Computed values

With transition-state theory on optB88-vdW//r2SCAN+rVV10, we obtain for (cyclopentadienyl)tris(dimethylamido)hafnium adsorbed on a full inhibitor layer of 1,3-dimethylimidazol-2-ylidene (bound by IMe + H* → C5H9N2*; 0.7 per nm²) on amorphous SiO2 with 4.1 OH per nm² (1.45 nm² cell) (remark: not checked against measurements; one patch of a glass that a learned potential made; the slab has a lower form; with estimated vibrations) a log10 k_des (k_des in s⁻¹) for desorption of the intact molecule at 150 °C of 10.6 and a log10 k_des (k_des in s⁻¹) for desorption of the intact molecule at 250 °C of 12.5.